Calculated properties

compound	symmetry	case	functional	remark	result
gas-phase dissociative electron attachment e⁻ + Si(OH)(OMe)3 → Si(OMe)3 + OH⁻	-	-	CCSD(T)//ωB97X-D3(BJ)	not checked against measurements	thermochemical threshold energy at 0 K 4.16 eV
(101) surface of α-cristobalite SiO2 with a single-silanol density of 4.9 nm⁻²	-	C atom (bonded to 2 H, C and Al; C-C 1.54 Å, C-Al 1.95 Å) of intact adsorbed AlEt2Cl, at a coverage of 0.61/nm²	r²SCAN on r²SCAN+rVV10 geometries	-	Bader charge of C (ground state) -0.68 e; Bader charge of C (with the core hole, counting its charge) -1.34 e; adsorbate's gain of Bader electrons with the core hole (which overstates the charge transfer) 0.06
anatase (TiO2)	-	Fe substituting for Ti (Fe(Ti)), spin magnetic moments of 3 and 4 μB in charge states +1 and 0, respectively	DD-r²SCAN	the same atoms are lower as another defect; such values missed their lab check	vertical emission energy if radiative (electron capture at charge +1) 1.82 eV; vertical photoionization energy (electron release from charge 0) 3.81 eV
initially clean NiAl(110) surface with Cl added to a coverage of 8.7 × 10¹⁴ cm⁻²	-	recoil ejection of Cl from the surface, kick along the outward normal to the Cl atom, which has 1 Cl-Ni and 2 Cl-Al bonds to the surface and is outermost, 0.92 nm² cell at 0 K	r²SCAN+rVV10 on r²SCAN geometries	not checked against measurements	frozen-atom removal energy (to take neutral Cl far away with every atom frozen) 3.78 eV
a-InZnO (In:Zn = 1:2)	-	O atom (bonded to 1 In and 4 Zn; to 1 In and 3 Zn without the defect; 2.89 Å from the defect) at an O vacancy holding one H (charge +1; as H on metal; the missing O was bonded to 1 In and 3 Zn; nearest metals Zn at 1.9 Å, Zn at 2.0 Å, In at 2.3 Å, Zn at 2.6 Å and Zn at 3.4 Å)	r²SCAN	not checked against measurements; a learned potential made the glass; without the cell's charged background, about 0.2 eV higher per unit of positive charge; with the core hole its sign may differ	initial-state O 1s binding-energy shift (relative to its element's mean in the defect-free film) 0.42 eV; initial-state O 1s binding-energy shift (relative to the same atom without the defect) -0.25 eV
*N2H4 → *NH2NH + *H on PF3*-precovered Ru(0001), 2.9 PF3* nm⁻²	-	simulation cell of 1.02 nm² in the surface plane	harmonic transition-state theory on RPBE//rev-vdW-DF2	-	log10 of the forward rate constant in s⁻¹ (200 °C) 4.2; log10 of the forward rate constant in s⁻¹ (300 °C) 5.8; log10 of the forward rate constant in s⁻¹ (400 °C) 6.9; log10 of the backward rate constant in s⁻¹ (300 °C, per site at unit coverages) 1.0
amorphous Ga2O3 (a-Ga2O3)	-	H atom (neighbours Ga at 1.54 Å (which has 3 O); nearest O at 2.32 and 2.71 Å) at interstitial H (charge -1; as H on metal; nearest metals Ga at 1.5 Å, Ga at 2.6 Å, Ga at 3.4 Å, Ga at 3.4 Å and Ga at 3.5 Å)	HSE06 on r²SCAN geometries	such values missed their lab check, which had only other elements; a learned potential made the glass; usually not the lowest form at this charge	quadrupole coupling C_Q of ²H 0.077 MHz; field-gradient asymmetry η 0.05
ZrC	Fm-3m	in shear on (001) along [110], other stresses relaxed	r²SCAN	-	lowest phonon frequency (over a small supercell's wavevectors without the translations, negative if imaginary, at 24.5% shear strain) 1.82 THz
breakdown of Al(C2H5)F already adsorbed on Al/Ru-terminated RuAl(110) into AlF* and C2H5*	-	-	optB88-vdW//rev-vdW-DF2	the same calculation in rev-vdW-DF2 missed its lab check	activation barrier from the adsorbed reactant 0.19 eV
WSi2	I4/mmm	P interstitial (P(i)), lowest-energy site, P coordinated by 4 Si and 3 W, host Si pushed off lattice sites	r²SCAN	rough, from a coarse k-mesh	relaxation volume 19.2 Å³
a-InZnO (In:Zn = 1:1)	-	O atom (neighbours Zn at 1.97 Å (which has 4 O), In at 2.07 Å (6 O), Zn at 2.08 Å (4 O), In at 2.31 Å (6 O)), pristine, quenched model 5	r²SCAN	not checked against measurements; a learned potential made the glass	initial-state O 1s binding-energy shift (relative to its element's mean in the defect-free film) -0.09 eV
alpha-SnO	P4/nmm	vacancy of O next to interstitial H, charge +1, atom: Sn with 3 O at 2.16 to 2.20 Å, 2.3 Å from the defect	r²SCAN	the H fills the vacancy	Bader charge of Sn (ground state) 1.25 e; change in the Bader charge of Sn (from the perfect crystal) -0.07 e
unpassivated Ag(111) surface	-	reaction N2H4 → NHNH2* + H* (dissociative adsorption), 1.15 nm² slab cell	transition-state theory on rev-vdW-DF2//r²SCAN+rVV10	r2SCAN+rVV10 missed its lab check on barriers	log10 of the rate of crossing the barrier in s⁻¹ (from the gas at 1 Torr, per free site, 100 °C) -9.6; log10 of the rate of crossing the barrier in s⁻¹ (from the gas at 1 Torr, per free site, 200 °C) -6.9; log10 of the rate of crossing the barrier in s⁻¹ (from the gas at 1 Torr, per free site, 300 °C) -5.1; log10 of the rate of crossing the barrier in s⁻¹ (from the gas at 1 Torr, per free site, 400 °C) -3.8; log10 of the rate constant of crossing the barrier in s⁻¹ (from the adsorbed state, 100 °C) -6.4; log10 of the rate constant of crossing the barrier in s⁻¹ (from the adsorbed state, 200 °C) -2.3
amorphous In-Zn oxide (In:Zn = 2:1)	-	In atom (neighbours O at 2.12, 2.14, 2.15, 2.18, 2.22 and 2.37 Å; nearest metal Zn at 2.88 Å), defect-free, quenched sample 4	r²SCAN	not checked against measurements; a learned potential made the glass	initial-state In 1s binding-energy shift (relative to its element's mean in the defect-free film) -0.19 eV
c-Si	-	Bi–vacancy pair (Va(Si)–Bi(Si)), charge -1, spin 1, about C3v symmetry, nucleus: Si with 4 Si at 2.36 to 2.37 Å, 3.92 Å from the atom with the most spin, mean of 6 alike	PBEsol on HSE06 geometries	the isotropic part lacks core polarization	isotropic ²⁹Si hyperfine coupling a -7.14 MHz; axial ²⁹Si hyperfine coupling b (A∥ = a + 2b) -1.72 MHz
fluorinated monoclinic ZrO2(-111), with 18.0 F per nm²	-	reaction Zr* + 4 F* + 4 HCl(g) → Zr vacancy + ZrCl4(g) + 4 HF(g) at a top Zr atom (originally bonded to 6 F; already out on the surface, 6.4 Å from its lattice site), in a rebuilt form of the surface, 1.33 nm² cell	HSE06-D3(BJ)//r²SCAN+rVV10	r2SCAN+rVV10 missed its lab check on which materials etch; the surface has many rebuilt forms, and lower ones may exist; the surface is metastable, as it has a lower form	overall reaction energy per atom removed 3.02 eV
(100)-oriented CaO with a clean surface	-	reaction Ca* + ZrCl4(g) → [1 Zr in Ca's place, with 2 Cl adsorbed]* + CaCl2(g) at a top Ca atom (originally bonded to 5 O), lateral cell area of 1.37 nm²	HSE06-D3(BJ)//r²SCAN+rVV10	not checked against measurements	reaction energy of the conversion -2.55 eV
the reaction WF6(g) + 3/2 N2H4(g) → W(s) + 3/2 N2(g) + 6 HF(g)	-	-	optB88-vdW//rev-vdW-DF2	this method missed its lab check, putting depositions too far uphill	electronic reaction energy 2.73 eV; reaction free energy with each gas at 1 bar (200 °C) -0.98 eV; reaction free energy with each gas at 1 bar (300 °C) -1.68 eV; reaction free energy with each gas at 1 bar (400 °C) -2.38 eV
MgZnO2 (Pmc21) with Nb on 12.5% of the Zn sites (2.6×10²¹ cm⁻³)	-	ordered alloy, periodic array of neutral dopants, at the undoped r2SCAN lattice, site symmetry m, no spin-orbit coupling	HSE06 on r²SCAN geometries	not checked against measurements; the host is distorted throughout the cell; another form is close in energy, and other methods may prefer it	shift of the valence band edge on doping (aligned at the host's cores) -0.208 eV; spectral weight kept by the valence band edge 66 %; share of the valence band edge on Nb 0.4 %; spin splitting of the valence band edge (minority minus majority) 0.008 eV
amorphous In-Ga oxide (In:Ga = 1:2)	-	O atom (of a hydroxyl; neighbours Ga at 1.92 Å (which has 5 O), In at 2.10 Å (5 O); H at 0.971 Å; 0.97 Å from the defect) at interstitial H (charge +1; as a hydroxyl; nearest metals Ga at 2.4 Å, In at 2.6 Å, Ga at 3.1 Å, Ga at 3.2 Å and In at 3.2 Å)	r²SCAN	such values missed their lab check; a learned potential made the glass; includes a lasting rearrangement of the glass	quadrupole coupling C_Q of ¹⁷O 7.86 MHz; field-gradient asymmetry η 0.51
thermal ALD of ZrSi2 on Si-terminated ZrSi2(021) (axes c < a < b) from ZrCl4, then Si2H6	-	doses: 10 Pa for 2 s then 100 Pa for 10 s, with 5 s purges	a mean-field microkinetic model on optB88-vdW//rev-vdW-DF2 (worse than guessing on published processes)	this model missed its lab check; some by-products' volatility is assumed	lowest temperature of the ALD window (scanned from 50 to 400 °C) 400 °C; highest temperature of the ALD window (scanned from 50 to 400 °C) 400 °C
added K atom in a-HfSiO4	-	Fermi level at the middle of the band gap	r²SCAN	not checked against measurements; a learned potential made the glass	most stable charge state 1 e
amorphous In-Ga oxide (In:Ga = 1:1)	-	11 O atoms (those within 4 Å of the defect) at an O vacancy (charge 0; the missing O was bonded to 3 In and 1 Ga; nearest metals In at 1.6 Å, In at 2.0 Å, Ga at 2.4 Å, In at 2.4 Å and In at 3.7 Å)	r²SCAN	not checked against measurements; a learned potential made the glass	mean initial-state O 1s binding-energy shift (relative to the same atoms without the defect) 0.01 eV
amorphous phase of In-Ga-Zn-O with 3:2:1 cation stoichiometry	-	In atom (bonded to 5 O; 3.89 Å from the defect) at an O vacancy holding two H (charge 0; as two H on metals; the missing O was bonded to 2 In, 1 Ga and 1 Zn; nearest metals Zn at 1.7 Å, Ga at 2.0 Å, In at 2.8 Å, In at 2.8 Å and In at 3.2 Å)	r²SCAN	such values missed their lab check, which had only other elements; a learned potential made the glass; includes a lasting rearrangement of the glass	quadrupole coupling C_Q of ¹¹⁵In 270 MHz; field-gradient asymmetry η 0.65
polar orthorhombic (Pca21) ZrO2 with Sn on 6.25% of the cation sites	-	Zr30Sn2O64 SQS (one configuration), (001) film strained biaxially by +2%, collective polarization reversal with role reversal of polar and spacer layers	PBEsol	the same calculation in r2SCAN+rVV10 missed its lab check; real films switch at far lower fields	intrinsic coercive field from the path's steepest slope (forward) 26.0 MV/cm; intrinsic coercive field from the path's steepest slope (backward) 24.9 MV/cm
zinc-blende SiGe	F-43m	Pt on Si's site, an ordered alloy, charge +1, spin 1/2, about C3v symmetry, nucleus: Si with 4 Ge at 2.40 Å, 7.92 Å from the atom with the most spin, mean of 3 alike	HSE06	sensitive to the k-mesh	net spin on the atom (in its Voronoi cell) 0.009 electrons; net p spin on the atom (in its PAW sphere) 0.004 electrons
gaseous WOCl4(OH2)	-	name: aquatetrachlorooxotungsten	binary-encounter-Bethe (BEB) theory on G0W0 levels//ωB97X-D3(BJ)	not checked against measurements	peak total electron-impact ionization cross section 22.0 Å²; electron energy at the peak of the ionization cross section 74 eV
the aqueous cleavage of the Ge-Ge bond of GeH(OH)2-GeH3 (a cluster model of germanium) by OH⁻ with N(CH3)4⁺	-	3 further explicit waters, etchant at 1 mol/L, its parts already together, associative path	ωB97M-V/C-PCM//B3LYP-D4	this method missed its lab check; the change with temperature is unreliable; ωB97M-V's barriers for Ge and SiGe are far above those from measured etch rates	log10 of the Eyring rate per bond in s⁻¹ (80 °C, 1 mol/L of preassociated etchant) 4.2
the reaction N2H4* → NH2NH* + H* on Rh(211) precovered with 1.7 (EtCp) per nm²	-	1.78 nm² cell	harmonic transition-state theory on rev-vdW-DF2	this method missed its lab check on clean surfaces' barriers	log10 of the forward rate constant in s⁻¹ (200 °C) 8.2; log10 of the forward rate constant in s⁻¹ (300 °C) 9.1; log10 of the forward rate constant in s⁻¹ (400 °C) 9.7; log10 of the backward rate constant in s⁻¹ (300 °C, per site at unit coverages) 4.3
the reaction Si3H8* + Br* → SiH3SiH2SiH2* + HBr* on Si-terminated Mo3Si(110) precovered with 7.4 Br per nm²	-	1.35 nm² cell	harmonic transition-state theory on r²SCAN+rVV10//rev-vdW-DF2	the same calculation in rev-vdW-DF2 missed its lab check on clean surfaces' barriers; it may split as it lands; the barrier may be too high, as the path starts above the reactants' lowest state; the layer rearranges into a higher form than its reference, and a lower one may exist	log10 of the forward rate constant in s⁻¹ (200 °C, per site at unit coverages) -13.6; log10 of the forward rate constant in s⁻¹ (300 °C, per site at unit coverages) -9.4; log10 of the forward rate constant in s⁻¹ (400 °C, per site at unit coverages) -6.4
the transition state of the gas-phase ligand exchange Ti(CH3)Br3 + Al(CH3)3 → Ti(CH3)2Br2 + Al(CH3)2Br	-	singlet path, step 1 of 2	ωB97X-D3(BJ)	-	Ti-Br distance (bond that the reaction breaks) 2.40 Å; Ti-Br Mayer bond order (bond that the reaction breaks) 0.93; Al-C distance (bond that the reaction breaks) 1.98 Å; Al-C Mayer bond order (bond that the reaction breaks) 0.98; Ti-C distance (bond that the reaction forms) 3.17 Å; Ti-C Mayer bond order (bond that the reaction forms) 0.10
the aqueous cleavage of the Zn-O bond of Zn(OH)(H2O)2-OIn(OH)2(H2O) (a cluster model of an oxide of In, Ga, Zn or Sn, such as IGZO or ITO) by oxalic acid	-	3 further explicit waters, etchant at 1 mol/L, a path on which the metal first binds the new group	ωB97M-V/SMD//B3LYP-D4	this method missed its lab check; includes the metal's uptake of water; the metal may hold too few waters; forms with a further bridge, which can be much lower, were left out	Gibbs energy of the reactant complex relative to the separated reactants (25 °C) -83.1 kJ/mol; Gibbs energy of the first transition state relative to the separated reactants (Zn-O forms, 25 °C) -82.3 kJ/mol; Gibbs energy of the first intermediate relative to the separated reactants (with the bond whole and a new group other than water on the metal, 25 °C) -98.0 kJ/mol; Gibbs energy of the second transition state relative to the separated reactants (Zn-O forms, 25 °C) -90.5 kJ/mol; Gibbs energy of the second intermediate relative to the separated reactants (with the bond whole and a new group other than water on the metal, 25 °C) -112.9 kJ/mol; Gibbs energy of the third transition state relative to the separated reactants (Zn-O breaks, 25 °C) -81.3 kJ/mol